Computed values

## Na$_2$H$_4$AlO$_4$Cl (space group P4/nmm), neutral missing aluminum atom, 48-atom cell
HSE06 results
calculated ε(lowest unoccupied) − ε(highest occupied): 2.858 eV
M$_{tot}$ per cell: 1 μ_B
maximum atom-resolved spin moment: 0.411 μ_B

## 2H-MoSe$_2$, rhodium substitutional on molybdenum, 1 in 8
r²SCAN results
calculated ε(lowest unoccupied) − ε(highest occupied): 0.000 eV

## Hg$_4$SSe$_2$Te (space group Pmm2), zinc substitutional on mercury (next to 2 Se and 2 Te), 1 in 16
HSE06 results
calculated ε(lowest unoccupied) − ε(highest occupied): 0.000 eV

## Zr2Br5Cl (space group Amm2), neutral Zr interstitial, 32-atom cell
LDA results
calculated ε(lowest unoccupied) − ε(highest occupied): 0.000 eV

## Cs2NaCrF6 (space group Fm-3m), neutral Cr vacancy, 40-atom cell
revPBE0 results
calculated ε(lowest unoccupied) − ε(highest occupied): 2.490 eV
M$_{tot}$ per cell: 6 μ_B
maximum atom-resolved spin moment: 1.770 μ_B

## AgInTe$_2$ (space group P-4m2)
PBEsol results
calculated ε(lowest unoccupied) − ε(highest occupied): 0.000 eV

## W2STe3 (space group P-3m1), Nb substituting for W (next to 6 Te), 25% Nb
HSE06 results
remark: doubtful: a hybrid seldom loses a moment, so this one has probably kept a false state from its start
calculated ε(lowest unoccupied) − ε(highest occupied): 0.000 eV
M$_{tot}$ per cell: 0.129 μ_B
maximum atom-resolved spin moment: 0.095 μ_B

## Pb2Sn4Se5Te (space group P3m1), neutral Pb-on-Se antisite (site 2 of 5), 36-atom cell
HSE06 results
remark: doubtful: the cells may differ in a second way, such as a distortion that only some of them made, so their differences needn't come from the stated change
calculated ε(lowest unoccupied) − ε(highest occupied): 0.064 eV

## CdSnAs$_2$ (space group P-4m2), neutral missing tin atom, 32-atom cell
HSE06 results
calculated ε(lowest unoccupied) − ε(highest occupied): 0.000 eV

## La$_2$PdZnO$_6$ (space group R-3), neutral missing lanthanum atom, 30-atom cell
PBEsol results
calculated ε(lowest unoccupied) − ε(highest occupied): 0.000 eV

## ordered Sn$_{0.3125}$Ge$_{0.625}$Si$_{0.0625}$ (space group P3m1), neutral missing germanium atom (site 8 of 10), 48-atom cell
PBEsol results
remark: doubtful: the moment doesn't fit the electron count, so bands are partly filled on this k-mesh
calculated ε(lowest unoccupied) − ε(highest occupied): 0.000 eV

## Pb$_7$SnS$_8$ (space group I4/mmm), indium substitutional on lead (site 1 of 2), 1 in 14
HSE06 results
calculated ε(lowest unoccupied) − ε(highest occupied): 0.000 eV